Simulation summary

## LiScAuIn in F-43m
PBEsol results
frequency of the lowest Γ-point optical mode (negative values denote imaginary frequencies): 132.5 1/cm
extraordinary minus ordinary refractive index: 0.000

## Hf2N2Te in P63/mmc
PBEsol results
N(E) within ~0.2 eV of E_F: 0.105 states/eV per atom
G_Hill: 69.53 GPa
E_VRH: 181.3 GPa
elastic stiffness coefficient c11: 257.0 GPa
elastic stiffness coefficient c12: 144.1 GPa
elastic stiffness coefficient c13: 89.28 GPa

## Mg2SeTe in I-42d, at 3 GPa
vdW-DF results
atomic volume: 29.7 Å³ per atom

## LiThNSe in R-3m
r2SCAN+D4 results
remark: without LO-TO splitting
top zone-centre optical mode: 568 1/cm

## Sr2CaSe3 in P-3m1
PBEsol results
m_e*: 0.37 m₀

## LaPtGa3 in I4mm
PBEsol results
frequency of the lowest Γ-point optical mode (negative values denote imaginary frequencies): 64.85 1/cm
phonon contribution to the basal-plane electrical resistivity at room temperature: 25.93 μΩ-cm
phonon-limited electrical resistivity ρ_c at room temperature: 35.19 μΩ-cm
e-ph coupling constant: 0.508
electron MFP at room temperature: 6.073 nm

## C2BrNO in P-1
HSE06+D3 results
atomic volume: 20.6 Å³ per atom

## Al2SSe2 in Cc
PBE0 results
computed minimum direct energy gap: 4.388 eV

## K2HfF4BrCl in Cm, at 1.5 GPa
r2SCAN results
remark: without LO-TO splitting
top zone-centre optical mode: 581 1/cm

## InGaY2N4 in R3m
PBEsol results
frequency of the lowest Γ-point optical mode (negative values denote imaginary frequencies): 42.96 1/cm

## Rb2InBiI6 in R-3, -1.2% biaxial strain in the (11-20) plane
HISS+SOC results
remark: doubtful: the gap is so narrow that the bands may be crossed or inverted
computed minimum direct energy gap: 0.098 eV

## ScBiS3 in P21/m
HSE06 results
formation energy from the elements: -1.25 eV per atom

## Ti2W2CN in I-4m2
PBEsol results
in-plane ρλ product: 13.11 10⁻¹⁶ Ω m²
(ρλ)_c: 20.53 10⁻¹⁶ Ω m²
Poisson's ratio (Voigt–Reuss–Hill average): 0.315
longitudinal sound velocity v_l (polycrystalline): 5.761 km s⁻¹
aggregate shear-wave velocity V_S: 2.992 km s⁻¹
θ_D from elastic constants: 432.3 K

## Li2AcAlTe3S in Cm
r2SCAN results
density: 5.047 g/cm^3
average nearest-neighbor distance: 2.544 Å
lattice constant a: 8.508 Å
lattice constant b: 10.49 Å
c-axis length: 6.463 Å
conventional unit cell angle β: 128.8 degrees

## Hf2TiZr6Ag3 in Cmmm, +3% biaxial strain in the (001) plane, other dimensions held
WC results
N(E) within ~0.4 eV of E_F: 0.959 states/eV per atom

## Y2RuPtZn in Imm2
PBEsol results
θ_D from elastic constants: 256.9 K

## NaRuO3 in P21/m
r2SCAN results
density: 4.830 g/cm^3
average nearest-neighbor distance: 1.957 Å
lattice constant a: 6.235 Å
lattice constant b: 3.000 Å
c-axis length: 6.542 Å
conventional unit cell angle β: 104.8 degrees

## Sc3Rh2Zn in P4/mmm
MS-PBEl results
atomic volume: 17.5 Å³ per atom

## VMo2TaS8 in Pmm2, +3% shear strain between [010] and [100]
HSE06+D3(BJ) results
N(E) within ~0.4 eV of E_F: 0.311 states/eV per atom
strain energy: 0.921 meV/atom
shear stress component: 0.556 GPa

## VTaCSe2 in P3m1, -0.75% biaxial strain in the (11-20) plane
r2SCAN+SOC results
N(E) within ~0.2 eV of E_F: 0.216 states/eV per atom

## Sc3SeS2 in Cmcm
HSE06 results
N(E) within ~0.4 eV of E_F: 0.429 states/eV per atom
max. Γ phonon freq. (computed cell): 307.5 1/cm
E_mix (ref. ScS and ScSe, both P63/mmc): 10.18 meV/atom

## PtRhAl2 in I4/mmm
HSE06 results
N(E) within ~0.2 eV of E_F: 0.190 states/eV per atom
mean Fermi velocity ⟨v_F⟩: 11.41 10⁵ m/s

## Zr2SnPtSe4Te4 in Cm
SevenNet-l3i5 (machine-learned potential) results
remark: doubtful: it includes the strain energy of another functional's geometry
formation energy from the elements: -0.67 eV per atom

## InAl6Sb3As4 in C2/m, at 2 GPa
r2SCAN results
d_max from Al to its first coordination shell: 2.986 Å
ΔV/V: -2.553 %

## Ag2ScGe in P4/mmm
PBEsol results
computed energy gap: 0.00 eV

## Ag2CdGeS4 in I-42m
HSE06 results
frequency of the lowest Γ-point optical mode (negative values denote imaginary frequencies): 41.69 1/cm

## Nb6CN5 in P-6m2
optB88-vdW results
formation energy from the elements: -1.20 eV per atom

## SrNiSi2 in R-3m
HISS results
computed energy gap: 0.00 eV

## BaLaGa2Ge2 in P-3m1
PBEsol results
ρ(300 K): 74.4 μΩ-cm

## Sr2MgSb2 in Cmc21, -1.6% uniaxial strain along [001]
HSE06 results
d_max from Sb to its first coordination shell: 3.467 Å
average lateral strain: 0.404 %

## Na2BaSiS4 in I-42m
r2SCAN results
atomic volume: 24.6 Å³ per atom

## BaPdZn2 in R-3m, +3.6% biaxial strain in the (0001) plane
optB88-vdW results
atomic volume: 25.4 Å³ per atom